PBEsol on HSE06 geometries run on wurtzite GaN (space group No. 186), complex of substitutional germanium on the gallium site and substitutional iron on the gallium site, charge 0, spin 2, about C1 symmetry, nucleus: Ga with 4 N at 1.91 to 1.96 Å, 3.19 Å from the atom with the most spin (remark: the isotropic part lacks core polarization) finished: isotropic hf interaction constant a of ⁶⁹Ga = 11.5 MHz, axial hyperfine coupling constant b of ⁶⁹Ga (with A∥ = a + 2b) = 0.91 MHz
DFT-HSE06 run on HfZrO4 (space group Pc), Ga on Hf's site next to Y on Hf's site, polar orthorhombic phase, Hf and Zr in alternate (001) planes, charge -1, spin 1/2, about C1 symmetry, nucleus: Ga with 6 O at 1.95 to 2.10 Å, part of the defect, 1.95 Å from the atom with the most spin (remark: a lower, rearranged state exists; the isotropic part lacks core polarization) finished: isotropic hf interaction constant a of ⁶⁹Ga = -110 MHz, axial hyperfine coupling constant b of ⁶⁹Ga (with A∥ = a + 2b) = -1.30 MHz
PBEsol on HSE06 geometries run on monoclinic Ga2O3, complex of an oxygen monovacancy and substitutional sulfur on the oxygen site, charge +1, spin 1/2, on the O site with 3 Ga at a mean 1.91 Å and the O site with 3 Ga at a mean 1.91 Å, about C1 symmetry, nucleus: Ga with 5 O at 1.90 to 2.02 Å, 3.54 Å from the atom with the most spin (remark: this charge is never the stable one; the isotropic part lacks core polarization) finished: isotropic hf interaction constant a of ⁶⁹Ga = 147 MHz, axial hyperfine coupling constant b of ⁶⁹Ga (with A∥ = a + 2b) = 6.52 MHz
DD-PBE0 on HSE06 geometries run on zinc-blende GaAs, complex of substitutional silicon on the arsenic site and substitutional silicon on the arsenic site, charge -1, spin 1/2, about C2v symmetry, nucleus: Ga with 1 Si at 2.38 Å and 3 As at 2.46 to 2.48 Å, 2.38 Å from the atom with the most spin, mean of 4 alike (remark: probably depends on the cell's size; the isotropic part lacks core polarization) finished: isotropic hf interaction constant a of ⁶⁹Ga = -21.7 MHz, axial hyperfine coupling constant b of ⁶⁹Ga (with A∥ = a + 2b) = -0.55 MHz
DD-PBE0 on HSE06 geometries run on 3C-GaP, complex of a hydrogen interstitial defect and substitutional oxygen on the phosphorus site, charge +1, spin 1/2, about Cs symmetry, nucleus: Ga with 4 P at 2.36 Å, 3.74 Å from the atom with the most spin (remark: this charge is never the stable one; the isotropic part lacks core polarization) finished: isotropic hf interaction constant a of ⁶⁹Ga = 78.1 MHz, axial hyperfine coupling constant b of ⁶⁹Ga (with A∥ = a + 2b) = 4.79 MHz
DFT-HSE06 run on InGaZnO4 (space group No. 10), oxygen divacancy, Ga and Zn ordered in rows, charge +1, spin 1/2, on the O site with 3 In and 1 Zn at a mean 2.12 Å and the O site with 3 In and 1 Zn at a mean 2.12 Å, about C2h symmetry, nucleus: Ga with 5 O at 1.88 to 2.15 Å, 3.62 Å from the atom with the most spin, mean of 4 alike (remark: this charge is never the stable one; the isotropic part lacks core polarization) finished: isotropic hf interaction constant a of ⁶⁹Ga = 15.1 MHz, axial hyperfine coupling constant b of ⁶⁹Ga (with A∥ = a + 2b) = 0.15 MHz